| compound | symmetry | system | theory | remark | result |
|---|---|---|---|---|---|
| Ge1 Si2 | Pmna, orthorhombic | neutral silicon vacancy (VSi) (next to 4 Si), 24-atom cell | TPSS | doubtful | computed occupied-unoccupied gap 0.000 eV |
| Ta3 W5 | R32, rhombohedral | - | PET-OMAD-S (machine-learned potential) | - | aggregate shear-wave velocity VS 2.410 km/s; Debye characteristic temperature from elastic data 314.8 K |